DFT results

When ScHf4C3N2 (R-3m) is calculated with r2SCAN, the ε2 at 0.5 eV excluding the intraband (Drude) term is 30, the ε2 at 0.75 eV excluding the intraband (Drude) term is 17, the ε2 at 1 eV excluding the intraband (Drude) term is 6.3, the ε2 at 1.25 eV excluding the intraband (Drude) term is 3.9, the ε2 at 1.5 eV excluding the intraband (Drude) term is 7.2 and the ε2 at 2 eV excluding the intraband (Drude) term is 6.1.
When SrPtAuAl2 (P4/nmm) is calculated with r2SCAN, the ε2 at 0.5 eV excluding the intraband (Drude) term is 92, the ε2 at 0.75 eV excluding the intraband (Drude) term is 61, the ε2 at 1 eV excluding the intraband (Drude) term is 42, the ε2 at 1.25 eV excluding the intraband (Drude) term is 34, the ε2 at 1.5 eV excluding the intraband (Drude) term is 23 and the ε2 at 2 eV excluding the intraband (Drude) term is 12.
We ran r2SCAN on P2ScY2 (#127) and found that its ε2 at 3 eV excluding the intraband (Drude) term is 12 and its ε2 at 5 eV excluding the intraband (Drude) term is 9.2.
When Ni6RhV2 (#12) is calculated with r2SCAN, the ε2 at 0.5 eV excluding the intraband (Drude) term is 87, the ε2 at 0.75 eV excluding the intraband (Drude) term is 72, the ε2 at 1 eV excluding the intraband (Drude) term is 55, the ε2 at 1.25 eV excluding the intraband (Drude) term is 53, the ε2 at 1.5 eV excluding the intraband (Drude) term is 60 and the ε2 at 2 eV excluding the intraband (Drude) term is 48.
We ran r2SCAN on BaIrCu2 (R-3m) and found that its ε2 at 3 eV excluding the intraband (Drude) term is 9.4 and its ε2 at 5 eV excluding the intraband (Drude) term is 4.2.
We ran r2SCAN on Al3Be2Hf3Ni (#189) and found that its ε2 at 0.5 eV excluding the intraband (Drude) term is 27, its ε2 at 0.75 eV excluding the intraband (Drude) term is 22, its ε2 at 1 eV excluding the intraband (Drude) term is 20, its ε2 at 1.25 eV excluding the intraband (Drude) term is 29, its ε2 at 1.5 eV excluding the intraband (Drude) term is 30 and its ε2 at 2 eV excluding the intraband (Drude) term is 27.
When HfSc3Si8 (#25) is calculated with r2SCAN, the ε2 at 0.5 eV excluding the intraband (Drude) term is 51, the ε2 at 0.75 eV excluding the intraband (Drude) term is 34, the ε2 at 1 eV excluding the intraband (Drude) term is 26, the ε2 at 1.25 eV excluding the intraband (Drude) term is 24, the ε2 at 1.5 eV excluding the intraband (Drude) term is 23 and the ε2 at 2 eV excluding the intraband (Drude) term is 23.
We ran r2SCAN on AgNi9V2 (#123) and found that its ε2 at 0.5 eV excluding the intraband (Drude) term is 52, its ε2 at 0.75 eV excluding the intraband (Drude) term is 86, its ε2 at 1 eV excluding the intraband (Drude) term is 70, its ε2 at 1.25 eV excluding the intraband (Drude) term is 62, its ε2 at 1.5 eV excluding the intraband (Drude) term is 64 and its ε2 at 2 eV excluding the intraband (Drude) term is 42.
We ran r2SCAN on RhSc2Sn (#123) and found that its ε2 at 3 eV excluding the intraband (Drude) term is 14 and its ε2 at 5 eV excluding the intraband (Drude) term is 11.
We ran r2SCAN on FeSi2Zr (#62) and found that its ε2 at 3 eV excluding the intraband (Drude) term is 17 and its ε2 at 5 eV excluding the intraband (Drude) term is 15.
When HfMo5V4 (#123) is calculated with r2SCAN, the ε2 at 0.5 eV excluding the intraband (Drude) term is 119, the ε2 at 0.75 eV excluding the intraband (Drude) term is 48, the ε2 at 1 eV excluding the intraband (Drude) term is 30, the ε2 at 1.25 eV excluding the intraband (Drude) term is 31, the ε2 at 1.5 eV excluding the intraband (Drude) term is 32 and the ε2 at 2 eV excluding the intraband (Drude) term is 26.
We ran r2SCAN on NO2ReSr (#51) and found that its ε2 at 0.5 eV excluding the intraband (Drude) term is 1.8, its ε2 at 0.75 eV excluding the intraband (Drude) term is 0.56, its ε2 at 1 eV excluding the intraband (Drude) term is 0.80, its ε2 at 1.25 eV excluding the intraband (Drude) term is 4.3, its ε2 at 1.5 eV excluding the intraband (Drude) term is 9.8 and its ε2 at 2 eV excluding the intraband (Drude) term is 11.